With DFT-r2SCAN, we obtain for BaNi₂P₂ (I4/mmm) ((001) plane strained biaxially by +1.2%) a lowest zone-centre optic mode frequency (negative when imaginary) of 81.41 1/cm. Calculations on fluorite-type BaF₂ ((110) plane strained biaxially by -0.8%) with PET-OMat-S (machine-learned potential) yield a lowest zone-centre optic mode frequency (negative when imaginary) of 171.7 1/cm, a directionally averaged lattice thermal conductivity κ_L at 300 K of 5.656 W/(m K) and an average lattice thermal conductivity of the isotopically pure crystal at 300 K of 5.667 W/(m K). Experiment gives unstrained BaF2 (Fm-3m) a thermal conductivity of 0.109 W/(cm K) (single crystal, 305 K). Calculations on La₄Sc (I4/m) with DFT-PBEsol yield a lowest zone-centre optic mode frequency (negative when imaginary) of 58.08 1/cm. Calculations on MgZn₄Se₂Te₃ (R3m) (uniaxial strain ∥ [1-100]: -1%) with DFT-PBEsol yield a lowest zone-centre optic mode frequency (negative when imaginary) of 25.63 1/cm. Calculations on ZnTlF₆ (P-1) with r²SCAN+D3(BJ) yield a lowest zone-centre optic mode frequency (negative when imaginary) of 120.4 1/cm. With PET-OMat-S (machine-learned potential), we obtain for Ti2SeS (Imma) (on the lattice of Zr2SeS) a lowest zone-centre optic mode frequency (negative when imaginary) of -93.79 1/cm. With DFT-r2SCAN, we obtain for SnSe2 (Fdd2) a lowest zone-centre optic mode frequency (negative when imaginary) of 14.56 1/cm. Calculations on Cu₂ZnCl₄ (P-42m) with DFT (LDA) yield a lowest zone-centre optic mode frequency (negative when imaginary) of 61.91 1/cm.